ωB97M-V/SMD//B3LYP-D4 gives the aqueous cleavage of the Si-O bond of SiF2-O in the ring SiF2O(SiH2O)3 (a cluster model of SiO2) by water (helped by H3PO4) (3 further explicit waters, etchant at 1 mol/L, associative path) (remark: this method missed its lab check) a ΔEel(separated reactants → product complex) of -32.3 kJ mol⁻¹.
GGA-PBEsol predicts that Ge at the Σ13 (431)[-111] STGB in bcc Mo (one solute atom per 1.01 nm²) (remark: only its sign in r2SCAN was checked against measurements) has a Rice-Wang embrittlement energy per solute atom, signed negative for embrittlers and positive for cohesion enhancers, solute at its lowest-energy site on either fracture surface of -1.32 eV.
r²SCAN+rVV10 gives monatomic O adsorbed on the OH- and H-covered (110) face of GaAs (one OH on every outermost Ga, one H on every outermost As) (coverage 0.74 per nm²) (remark: the surface is metastable, as it has a lower form; at best metastable, as a reacted form is lower in r2SCAN+rVV10; a bond of the surface opens) a deformation energy of the surface of 1.07 eV, an adsorbate-surface interaction energy relative to the deformed fragments of -5.50 eV, an E_ads,nl (nonlocal dispersion part of the adsorption energy) of -0.09 eV, a change in zero-point energy upon adsorption of 0.08 eV and a maximum adsorbate vibrational wavenumber (harmonic approximation) of 796 1/cm.
r²SCAN-D4//ωB97X-D3(BJ) predicts that the gas-phase dissociative electron attachment e⁻ + ZrCl(NMe2) → Zr(NMe2)⁻ + Cl (remark: not checked against measurements; a ground state's spin is unsure) has a 0 K thermochemical threshold energy of 4.92 eV.
HSE06 on r²SCAN geometries predicts that an O atom (bonded to 1 In and 3 Zn at 1.91 to 2.28 Å) in non-crystalline In–Ga–Zn oxide with [In]:[Ga]:[Zn] = 3:1:2 (defect-free, quenched sample 2) (remark: such values missed their lab check; a learned potential made the glass; the sign means little, as η is near 1) has a ¹⁷O NMR quadrupolar coupling parameter C_Q of -2.33 MHz.
transition-state theory on HSE06-D3(BJ)//r²SCAN+rVV10 gives the reaction hexyne → C6H10* (in which the surface's Si-Si bond parts; hexyne = 3-hexyne) on H-terminated Si(100)-(2×1), one H per surface dimer atom (1.18 nm² cell, gas at 10 Pa) (remark: r2SCAN+rVV10 missed its lab check on sticking probabilities; with estimated vibrations) a common logarithm of the forward reaction rate coefficient (per second, from the adsorbed state) at 250 °C of -6.4.
HSE06 on r²SCAN geometries predicts that an O atom (bonded to 1 In, 1 Ga and 2 Zn; 2.91 Å from the defect) at interstitial H (charge +1; as a hydroxyl; nearest metals Zn at 2.2 Å, Ga at 2.4 Å, Zn at 2.4 Å, In at 2.6 Å and In at 2.8 Å) in non-crystalline In–Ga–Zn oxide with [In]:[Ga]:[Zn] = 2:1:1 (remark: such values missed their lab check; a learned potential made the glass; the sign means little, as η is near 1) has a ¹⁷O NMR quadrupolar coupling parameter C_Q of 2.85 MHz.
HSE gives a vacancy of Si in HfSiO4 (space group I41/amd) (charge -1, spin 1/2, about C1 symmetry, nucleus: Hf with 8 O at 1.97 to 2.40 Å, 3.2 Å from the atom with the most spin) a spin density integrated over the atom's Voronoi cell of -0.002 electrons and a d-projected spin magnetization within the atom's PAW sphere of -0.002 electrons.
r²SCAN predicts that amorphous SiOₓ (x = 1.5) containing one interstitial Al atom (charge +1, mean over cells) (remark: not checked against measurements; the glass is a bond-switching model) has a barrier for 10 Å migration out of its deepest site of 2.06 eV.
PBEsol on HSE06 geometries predicts that the (C_O + N_O) complex in β-Ga2O3 (space group C2/m, No. 12) (charge 0, spin 1/2, on the O site with 3 Ga at a mean 1.87 Å and the O site with 3 Ga at a mean 1.87 Å, about Cs symmetry, nucleus: Ga with 3 O at 1.83 to 1.86 Å and 1 C at 2.05 Å, 2.05 Å from the atom with the most spin, mean of 2 alike) (remark: this charge is never the stable one) has a ⁶⁹Ga quadrupolar coupling constant CQ of -22.2 MHz and a spin density integrated over the atom's Voronoi cell of 0.071 electrons.
BEEF-vdW on rev-vdW-DF2 geometries gives an ordered monolayer of the amine C10H6F17N (R-NH2 → RNH2*, R = 1H,1H,2H,2H-perfluorodecyl) on bare Cu2O(111) (remark: not checked against measurements; a non-stoichiometric surface may be more stable; a small difference, which magnifies errors; at one density or more, includes a rearrangement of the surface) a reaction energy ΔEr per molecule inserted into the monolayer (from 2.15 to 3.23 molecules/nm², negative if downhill) of -2.6 eV.
DFT-LDA predicts that In-doped wurtzite AlN with In on 8.33% of cation sites ((0001) film at 0% biaxial strain, one quasi-random Al44In4N48 cell, uniform polarization reversal through the layered hexagonal structure) (remark: the same calculation in r2SCAN+rVV10 missed its lab check; real films switch at far lower fields) has an ideal coercive field from the steepest point of the switching energy profile, forward of 38.2 MV/cm and an ideal coercive field from the steepest point of the switching energy profile, backward of 38.1 MV/cm.
r²SCAN+rVV10 gives a C atom (bonded to 3 H and Si) of intact adsorbed SiMeCl3 on amorphous Al2O3 with 7.2 OH per nm² (coverage 0.90 per nm²) (remark: one small patch, and a learned potential made the glass; the surface is metastable, as it has a lower form; at best metastable, as a reacted form is lower; a bond of the surface opens) a length of the C–H bond of 1.09 Å, a length of the C–Si bond of 1.85 Å and a vertical position with respect to the top non-H surface atom prior to adsorption of 2.7 Å.
r²SCAN predicts that the (021) twin boundary in monoclinic HfO2 (remark: from thin grains and few k-points, so it can be tenths of an eV off) has a computed energy gap Eg of 4.65 eV.
non-spin-polarized r²SCAN+rVV10//rev-vdW-DF2 gives the reaction TiBr2* + H* → TiBr* + HBr* on C49-TiSi2(021) (remark: the same calculation in rev-vdW-DF2 missed its lab check; these minima needn't be the lowest) a forward Eb with the local minimum just ahead of the TS on the path as initial state of 1.196 eV and a reverse reaction barrier, Eb,rev, from the minimum reached by downhill relaxation from the TS to the product side of 0.057 eV.
r²SCAN+rVV10 predicts that Mo(C6H6)2 adsorbate on the unpassivated Ta-terminated θ-TaN(0001) surface (coverage 1.12 per nm², intact) (remark: partly dissociated, with a bond stretched by over 18%; the surface is metastable, as it has a lower form) has a deformation energy of the surface of 0.48 eV, an adsorbate deformation energy of 7.25 eV, an adsorbate-surface interaction energy relative to the deformed fragments of -12.64 eV and an E_ads,nl (nonlocal dispersion part of the adsorption energy) of -1.24 eV.